DFT results

amorphous InGaZnO4 of low density (5.53 g/cm³), O atom (bonded to 2 In and 1 Ga; 3.97 Å from the defect) at interstitial H (charge +1; as a hydroxyl; nearest metals Ga at 2.4 Å, In at 2.7 Å, Ga at 2.8 Å, Zn at 2.9 Å and In at 3.5 Å) | DFT (r2SCAN) (remark: such values missed their lab check; a learned potential made the glass) | C_Q(¹⁷O) 4.12 MHz | ηQ 0.52